{"compound": "low quartz (silica)", "system": "technetium-for-silicon substitution, net spin 3 μB at charge -2 and 4 μB at charge -3, in a metastable form at charge -2", "method": "HISS + one-dimensional multiphonon theory with HSE06 coupling", "remark": "an unsure charge correction; the repulsion is overstated; such values missed their lab check badly, and real capture can be far faster", "direct NMP electron capture cross section, 300 K, charge state -2 [cm²]": 2.9e-23}
{"compound": "rutile germania", "system": "rhodium-for-germanium substitution, net spin 1 μB at charge 0 and 0 μB at charge -1", "method": "HISS + one-dimensional multiphonon theory with HSE06 coupling", "remark": "other routes probably dominate; such values missed their lab check badly, and real capture can be far faster", "direct multiphonon hole capture cross-section at 300 K, charge state -1 [cm²]": 2.3e-18}
{"compound": "rhombohedral perovskite LAO", "system": "missing aluminum atom, net spin 1 μB at charge -2 and 0 μB at charge -3", "method": "HISS + one-dimensional multiphonon theory with HSE06 coupling", "remark": "one charge is never the lowest (negative U); from an extrapolated curve; near or past the s-wave limit, so it only shows fast capture; such values missed their lab check badly, and real capture can be far faster", "direct multiphonon hole capture cross-section at 300 K, charge state -3 [cm²]": 1.8e-13}
{"compound": "zinc-blende gallium phosphide", "system": "missing gallium atom, net spin 3 μB at charge 0 and 2 μB at charge -1", "method": "DD-r2SCAN + one-dimensional multiphonon theory with HSE06 coupling", "remark": "the spin is unsure; from an extrapolated curve; other routes probably dominate; such values missed their lab check badly, and real capture can be far faster", "direct multiphonon hole capture cross-section at 300 K, charge state -1 [cm²]": 1.6e-15}
{"compound": "alpha-aluminum oxide", "space_group": "R-3c", "system": "gallium-for-aluminum substitution next to a missing oxygen atom, net spin 0 μB at charge +2 and 1 μB at charge +1, in a metastable form at charge +2", "method": "r2SCAN + one-dimensional multiphonon theory with HSE06 coupling", "remark": "one charge is never the lowest (negative U); other routes probably dominate; such values missed their lab check badly, and real capture can be far faster", "direct multiphonon hole capture cross-section at 300 K, charge state +1 [cm²]": 2.4e-21}
{"compound": "4H-silicon carbide", "system": "silicon-on-carbon antisite next to interstitial hydrogen, on the hexagonal site of C, net spin 0 μB at charge +1 and 1 μB at charge 0, in a metastable form at charge +1", "method": "HSE06 + one-dimensional multiphonon theory", "remark": "one charge is never the lowest (negative U); one vibration describes it poorly; such values missed their lab check badly, and real capture can be far faster", "direct multiphonon hole capture cross-section at 300 K, charge state 0 [cm²]": 9.9e-19, "direct multiphonon hole capture cross-section at 150 K, charge state 0 [cm²]": 1.2e-18, "direct multiphonon hole capture cross-section at 450 K, charge state 0 [cm²]": 1.2e-18, "hole capture coefficient Cp at 300 K by direct multiphonon capture, initial charge state 0 [cm³/s]": 9.1e-12, "apparent activation energy Eσ for hole capture at charge 0, from the cross-section near 300 K [eV]": 0.00}
{"compound": "wurtzite aluminum nitride", "system": "zinc-for-aluminum substitution next to a missing aluminum atom, net spin 3 μB at charge +1 and 2 μB at charge 0", "method": "HISS + one-dimensional multiphonon theory with HSE06 coupling", "remark": "the same atoms are lower as another defect; the spin is unsure; may be a broken-symmetry spin state; from an extrapolated curve; near or past the s-wave limit, so it only shows fast capture; such values missed their lab check badly, and real capture can be far faster", "direct multiphonon hole capture cross-section at 300 K, charge state 0 [cm²]": 8.5e-14}
{"compound": "BN", "space_group": "F-43m", "system": "N on B's site, net spin 1 μB at charge +1 and 0 μB at charge 0", "method": "DD-r2SCAN + one-dimensional multiphonon theory with HSE06 coupling", "remark": "from an extrapolated curve; other routes probably dominate; depends on where the coupling is taken; such values missed their lab check badly, and real capture can be far faster", "direct NMP electron capture cross section, 300 K, charge state +1 [cm²]": 7.7e-23}